compound; space group; system; method; remark; formation energy [eV]
FePd9Ag2 intermetallic; P4/mmm; v_Pd^{0} (site 2 of 4), pure-element reservoirs, 24-atom supercell; r2SCAN+rVV10; doubtful: it includes the strain energy of another functional's geometry; 1.33
V6MoAl; Pm-3; neutral Mo vacancy, 32-atom cell, from the pure elements; PET-OMat-S (machine-learned potential); -; 2.38
titanium niobium tungsten nitride (TiNbW2N4); Pmm2; v_W^{0} (site 1 of 2), pure-element reservoirs, 32-atom supercell; PBEsol; -; 0.24
Sc5Sn3 intermetallic; P6_3/mcm; v_Sc^{0} (15-fold site), 32-site supercell, μ_Sn at the Sn-rich limit; PET-MAD-S 1.6 (machine-learned potential); -; 1.36
Ta2W3Mo2 intermetallic; C2/m; v_Ta^{0}, pure-element reservoirs, 28-atom supercell; r2SCAN; -; 3.92
Sb2AsS2; -; neutral As vacancy in a sheet, 30-atom cell, from the pure elements; GAM; doubtful: it includes the strain energy of another functional's geometry; 1.36
tantalum tungsten silicide (TaWSi); Pnma; Ta_Si^{0}, pure-element reservoirs, 24-atom supercell; HSE06; doubtful: it includes the strain energy of another functional's geometry; 3.57
VSn3S6Se2; Cm; neutral Sn vacancy (next to 4 S and 2 Se), 24-atom cell, from the pure elements; PBEsol; -; 2.83
HfAuCu4 intermetallic; F-43m; v_Cu^{0}, pure-element reservoirs, 24-atom supercell; optB86b-vdW; doubtful: it includes the strain energy of another functional's geometry; 0.90
Sc4As2SeS; P2/m; neutral Sc vacancy (next to 3 As, 2 S and 1 Se), 32-atom cell, from the pure elements; BEEF-vdW; doubtful: it includes the strain energy of another functional's geometry; 1.95
Mn6GeSi; P4/mmm; neutral Si-on-Mn antisite (next to 8 Mn and 4 Si), 32-atom cell, from the pure elements; r2SCAN+rVV10; -; -0.89
TiNbRu2; P4/mmm; neutral Nb vacancy, 32-atom cell, from the pure elements; HSE06; doubtful: it includes the strain energy of another functional's geometry; 1.10
TiSiC2; P-4m2; H_i^{0}, pure-element reservoirs, 32-atom supercell; MACE-MPA-0+D3(BJ) (machine-learned potential); -; -0.36
ordered Si0.5Ge0.5; R3m; Ge_Si^{0} (site 5 of 8), 48-site supercell, μ_Si at the Si-rich limit; LDA; doubtful: it includes the strain energy of another functional's geometry; -0.10
LiMoOsAl intermetallic; F-43m; Mo_Os^{0}, pure-element reservoirs, 32-atom supercell; PBEsol; -; 1.74
ordered Cd0.5Hg0.5S0.5Te0.5; Pm; Te_S^{0} (next to 2 Cd and 2 Hg), pure-element reservoirs, 24-atom supercell; PET-OMat-S (machine-learned potential); -; 0.22